{"compound": "Lu-Zn-Sn compound LuZnSn2", "space_group": "P4/nmm", "system": "(100) surface, film 4.3 angstroms in thickness", "method": "r2SCAN+SOC", "workfunction [eV]": 4.1}
{"compound": "Zr2Rh2In", "space_group": "P4/mbm", "system": "(100) surface, 7.5 Å film", "method": "r2SCAN", "workfunction [eV]": 3.6}